Computed values

crystal & symmetry & system & theory & remark & specific surface energy [J m⁻²] \\
\hline
β-TaNO(001) surface & No. 14 & 5.1-Å-thick slab & SevenNet-0 (machine-learned potential) & - & 1.26 \\
InAlAsSb(11-20) surface & No. 160 & 7.9-Å-thick slab & WC & doubtful: it includes the strain energy of another functional's geometry & 0.38 \\
NaO$_{2}$(010) surface & No. 58 & 11.1-Å-thick slab & PBEsol & - & 0.36 \\
ordered AlAs$_{0.75}$Sb$_{0.25}$(010) surface & No. 8 & 10.3-Å-thick slab & MACE-MPA-0+D3(BJ) (machine-learned potential) & - & 0.83 \\